Calculated properties

PBEsol run on In₂Ga₂BN₅ (I4̄m2) finished: formation energy = -0.17 eV/atom
PET-MAD-S 1.6 (machine-learned potential) run on Mg₃Hf₃Cu₃ZnIn₂ (Imm2) finished: bulk modulus = 91 GPa